monoclinic HfO2 [P21/c], La on Hf's site next to Ta on Hf's site, charge +1, spin 1/2, about C1 symmetry, nucleus: Hf with 7 O at 2.00 to 2.42 Å, 2.09 Å from the atom with the most spin
functional: DD-PBE0 on HSE06 geometries
remark: the isotropic part lacks core polarization
A_iso(¹⁷⁷Hf): -23.9 MHz
axial part (A∥ − A_iso)/2 of the ¹⁷⁷Hf hyperfine tensor: -1.01 MHz